| Compound | Space group | System | Theory | Remark | Result |
|---|---|---|---|---|---|
| Ga2AlNAs2 | Imm2 | Ga-site Sn (Sn_Ga) (next to 4 As), 1 in 10 | GGA-PBEsol | - | lattice constant a 3.705 Å; lattice constant b 3.831 Å; lattice constant c 15.54 Å; mean distance from the doped site to its 4 nearest neighbours 2.550 Å; change in volume per atom 2.083 % |
| YSc2N3 | P4/mmm | neutral Y on the Sc site (Y_Sc) (site 3 of 3), 48-atom cell, from the pure elements | r2SCAN+rVV10 | doubtful: it includes the strain energy of another functional's geometry | formation energy 1.02 eV |
| ScBiSb2Te6 | Cm | - | rVV10 | - | formation energy -0.40 eV per atom |
| Tl3Cl2I | P-6m2 | (11-20) surface, 6.9 Å film | PBE0@PBE | - | calculated band gap 3.95 eV |
| CsRb3H4 | Pm-3m | - | SCAN | - | hole mass (harmonic mean over directions) 0.802 m_e |
| MgZnI4 | P2/m | atomically thin sheet, 2 layers | rev-vdW-DF2 | - | ionization potential 6.37 eV |
| GaAl2Sb3 | P3m1 | neutral Ga on the Sb site (Ga_Sb) (next to 1 Al and 3 Ga), 24-atom cell, from the pure elements | revPBE | doubtful: it includes the strain energy of another functional's geometry | formation energy 1.23 eV |
| CuAl2O4 spinel | - | - | WC | - | largest spin moment on one atom 0.618 μB |
| ZnAl6 | R-3m | Al-site Ga (Ga_Al) (site 1 of 3), 1 in 24 | GGA-PBE | - | substitution energy 0.12 eV |
| cubic GaAs | - | As-site Te (Te_As), 1 in 16 | PET-OMat-S (machine-learned potential) | - | substitution energy 0.32 eV |
| fcc Cu | - | neutral H in an interstitial position (H_i), 27-atom cell, from the pure elements | PET-MAD-S 1.6 (machine-learned potential) | - | formation energy 0.34 eV |
| bcc W(111) surface | - | 10.1 Å film | AM05 | - | density of states at the Fermi level 0.640 states/eV per atom |
| Pb4TeSe3 | Pm-3m | - | GFN1-xTB (tight binding) | - | volume 27.2 Å³ per atom |
| HfSTe | C2/m | sheet, 2 layers | PBE+D3(BJ) | - | density of states within about 0.2 eV of the Fermi level 0.158 states/eV per atom |
| wolframite InTaO4 | P2/c | (001) surface, 10.3 Å film | r²SCAN | - | ionization potential 7.02 eV |
| romarchite (SnO) | - | O-site F (F_O), 1 in 16 | DFT-LDA | - | density of states within about 0.4 eV of the Fermi level 0.079 states/eV per atom |
| LiBeIrCu | F-43m | - | GGA-PBE | - | mean Fermi velocity 8.629 10⁵ m/s |
| Sc2O3(0001) surface | R-3c | 4.7 Å film | GGA-PBEsol | - | ionization potential 3.96 eV |
| Ga3Se2S | - | atomically thin sheet | r²SCAN | - | electron affinity 3.53 eV |
| W4MoN5 | Amm2 | N-site S (S_N) (site 3 of 5), 20% S | r²SCAN | - | density of states within about 0.4 eV of the Fermi level 0.476 states/eV per atom |
| MgCdSSe | P3m1 | (11-20) surface, 8.4 Å film | GGA-PBE | - | ionization potential 6.06 eV |
| rutile IrO2(100) surface | - | 6.7 Å film | GGA-PBEsol | - | work function 6.31 eV |
| Y2Sc2InN5(110) surface | I4mm | 4.7 Å film | GGA-PBEsol | - | calculated smallest direct gap 0.638 eV |
| inverse perovskite La3InN | - | - | r²SCAN | - | density of states within about 0.4 eV of the Fermi level 0.494 states/eV per atom |